Simulation summary

Crystal; Space group; Theory; Result
tetragonal intermetallic CoIrAl2; P4/mmm, tetragonal; r2SCAN; "average QTAIM charge of Co -1.22 e; average QTAIM charge of Ir -3.08 e; average QTAIM charge of Al 2.15 e"
tetragonal intermetallic Ag4Zn; I4/m, tetragonal; r2SCAN; "average QTAIM charge of Ag -0.08 e; average QTAIM charge of Zn 0.33 e"
hexagonal Ni2AsTe; P-6m2, hexagonal; r2SCAN; "average QTAIM charge of Ni 0.11 e; average QTAIM charge of As -0.17 e; average QTAIM charge of Te -0.04 e"
tetragonal Na2AgPSe4; I-4, tetragonal; r2SCAN+rVV10; "average QTAIM charge of Na 0.87 e; average QTAIM charge of Ag 0.31 e; average QTAIM charge of P 0.53 e; average QTAIM charge of Se -0.64 e"
triclinic Fe6O7F5; P1, triclinic; r2SCAN+U; "average QTAIM charge of Fe 1.99 e; average QTAIM charge of O -1.15 e; average QTAIM charge of F -0.78 e"
CuF2; C2/m; r2SCAN+U; "average QTAIM charge of Cu 1.45 e; average QTAIM charge of F -0.72 e"
La12InSi5; Immm; r2SCAN; "average QTAIM charge of La 0.87 e; average QTAIM charge of In -2.06 e; average QTAIM charge of Si -1.67 e"
tetragonal yttrium cobalt copper germanide Y2Co3CuGe4; P-4m2, tetragonal; r2SCAN; "average QTAIM charge of Y 1.74 e; average QTAIM charge of Co -0.46 e; average QTAIM charge of Cu -0.25 e; average QTAIM charge of Ge -0.46 e"
tetragonal intermetallic Sr2Ag3GaSn4; P-4m2, tetragonal; r2SCAN; "average QTAIM charge of Sr 1.42 e; average QTAIM charge of Ag -0.55 e; average QTAIM charge of Ga -0.08 e; average QTAIM charge of Sn -0.28 e"
hexagonal lanthanum silver gold germanide La2AgAuGe2; P-6m2, hexagonal; r2SCAN; "average QTAIM charge of La 1.63 e; average QTAIM charge of Ag -0.57 e; average QTAIM charge of Au -1.03 e; average QTAIM charge of Ge -0.83 e"
YBi2F11; Ibam; r2SCAN; "average QTAIM charge of Y 2.46 e; average QTAIM charge of Bi 2.66 e; average QTAIM charge of F -0.71 e"
orthorhombic intermetallic Sr2PdPtGa4; Amm2, orthorhombic; r2SCAN; "average QTAIM charge of Sr 1.37 e; average QTAIM charge of Pd -1.11 e; average QTAIM charge of Pt -1.52 e; average QTAIM charge of Ga -0.03 e"